compound & space group & case & method & remark & theoretical band gap [eV] & experiment \\
\hline
Zr$_2$SSe$_2$Te & No. 8 & two-dimensional structure, 2L & rev-vdW-DF2 & - & 0.00 & - \\
Cu$_2$Ni$_7$La$_3$ & No. 12 & (100) facet, thickness t = 4.1 Å & hybrid DFT (HSE06) & - & 0.00 & - \\
NiMnSe$_4$ & No. 12 & - & hybrid DFT (HSE06) & doubtful & 0.00 & - \\
Ni$_5$Si & - & (010) thin film, t ≈ 11 Å, outermost Ni atoms replaced with Pt & HSE12s & - & 0.00 & - \\
Cr2CuC & Pmmn & - & DFT (r2SCAN) & - & 0.00 & - \\
CoAuS$_2$ & No. 13 & (010) facet, thickness t = 16.6 Å & r2SCAN+rVV10 & - & 0.00 & - \\
CdLi$_2$GeSe$_3$Te & No. 8 & - & evGW0@PBEsol & - & 2.27 & - \\
Pt$_2$VS$_4$Te$_2$ & No. 12 & - & HSE06+D3(BJ) & - & 0.00 & - \\
Pt$_2$ZrS$_6$ & No. 12 & two-dimensional structure, 1L nanosheet & r2SCAN+D3(BJ) & - & 1.49 & - \\
BaGeAs$_2$ & No. 122 & (110) facet, thickness t = 13.2 Å & hybrid DFT (HSE06) & - & 1.19 & - \\
MoTi$_4$ & No. 87 & (110) facet, thickness t = 10.1 Å & DFT (PBEsol) & - & 0.00 & - \\
Ga$_2$TiZr$_2$ & No. 127 & (100) facet, thickness t = 10.5 Å & HISS & - & 0.00 & - \\
NiB & I41/amd & (110) surface, 6.2 Å film & PBEsol+DMFT & - & 0.00 & bulk NiB (Cmcm): band gap 0 eV (metallic, no gap) \\
Sn$_3$Ag$_2$Au$_3$ & No. 193 & (11$\bar{2}$0) facet, thickness t = 8.2 Å & hybrid DFT (HSE06) & - & 0.00 & - \\
Sr4ZnIn & - & (110) film, about 8 Å thick & DFT (r2SCAN) & - & 0.00 & - \\
MoMgCaBaO$_6$ & No. 216 & - & hybrid DFT (HSE06) & - & 3.50 & - \\
CsBr & P63/mmc & (10-10) surface, 12.9 Å film & HSE12 & - & 5.11 & bulk CsBr (CsCl type, Pm-3m): band gap 7.3 eV (mostly low-temperature values) \\
ZrPt2S2Se4 & Cm & sheet, 1 layer & HSE06+D3 & - & 1.58 & - \\
PtPd$_5$Mg$_2$B & No. 107 & - & DFT (LDA) & - & 0.00 & - \\
Pb5STe4 & R-3m & - & rSCAN & - & 0.90 & - \\
Pd$_7$Rh$_2$ & No. 162 & (10$\bar{1}$0) facet, thickness t = 8.2 Å & DFT (r2SCAN) & - & 0.00 & - \\
Ti3Ru & Cmcm & (010) surface, 13.3 Å film & DFT (PBEsol) & - & 0.00 & - \\
HgMgAs & No. 2 & - & hybrid DFT (HSE06) & - & 0.00 & - \\
SrMg2As2 & P-3m1 & - & DFT (LDA) & - & 1.24 & - \\